GGA-PBEsol run on antipolar orthorhombic (Pbca) HfO2, clamped to the polar phase's (011) plane at +2% biaxial strain, in its own lowest orientation (remark: not checked against measurements) finished: theoretical VBM–CBM gap = 4.2 eV
PBEsol on HSE06 geometries run on monoclinic ZrO2 (P21/c), N on O's site next to interstitial H, charge -1, spin 1/2, on the O site with 3 Zr at a mean 2.09 Å, about C1 symmetry, nucleus: O with 4 Zr at 2.14 to 2.28 Å, 2.21 Å from the atom with the most spin (remark: this charge is never the stable one) finished: ¹⁷O hyperfine coupling (Axx + Ayy + Azz)/3 = 1.99 MHz, ¹⁷O anisotropic hfi parameter (A∥ − a)/2 = -4.37 MHz, eQV_zz/h at the ¹⁷O nucleus = -0.40 MHz, N↑ − N↓ in the atom's Voronoi cell = 0.056 electrons